Computed values

Crystal	Symmetry	System	Method	Result	measured
MgCN2	R-3m, no. 166	-	derived from r2SCAN and from AFQMC on cohesion (with the RPA's size correction)	cohesive energy by AFQMC per volume 0.497 eV/Å³	-
Co3PdTe8	P2/m, no. 10	-	r2SCAN+rVV10	formation energy -0.19 eV per atom	-
Hf4Fe4Ge7	I4/mmm, no. 139	-	DFT (r2SCAN)	net magnetic moment 0.00 μB per atom	-
Bi2Sn3Se6	C2/m	no spin	optB86b-vdW	density 6.66 g/cm³; states at Fermi level 0.009 per eV per atom	Bi2Sn3Se6 (orthorhombic): density = 6.883 g/cm³ (calculated from X-ray cell)
Rb2Ba(CO3)2	R-3m, no. 166	-	DFT (r2SCAN)	formation energy -2.12 eV per atom	-
Fe6Ga2B	P-62m, no. 189	(11-20) surface	DFT (r2SCAN)	surface energy 1.98 J/m²	-
FeSbTe	P2_1/c, no. 14	(11-1) surface	DFT (r2SCAN)	work function 4.75 eV	-
Nb3GaSi	Cmmm, no. 65	-	DFT (r2SCAN)	volume 16.3 Å³ per atom	-
MnAu2	I4/mmm, no. 139	-	DFT (r2SCAN)	shear modulus 33 GPa; Young's modulus 91 GPa	-
GaO	Imm2, no. 44	(132) surface	DFT (r2SCAN)	surface energy 1.18 J/m²	-
CrCl2F	Immm, no. 71	-	r2SCAN+rVV10	bulk modulus 36 GPa	-
Ca8Zn3CoSi8O28	P-4, no. 81	-	r2SCAN+U	bulk modulus 99 GPa	-
Sr2Pt7Al12	P-6, no. 174	-	derived from r2SCAN and from the RPA on formation and cohesion (on r2SCAN's orbitals)	excess of the RPA's formation energy over the functional's 0.038 eV per atom	-
AgPd2Se3	P-3m1, no. 164	-	derived from the RPA on the volume (on r2SCAN's orbitals)	density by the RPA 7.65 g/cm³	-
NaMoO2	R-3m	-	r2SCAN+U	largest atomic moment 1.76 μB; magnetisation 0.00 T; lead of parallel spins over the best other order -121 meV per magnetic atom	-
Bi5Fe2O12	C2/m, no. 12	-	r2SCAN+U	shear modulus 42 GPa; Young's modulus 114 GPa	-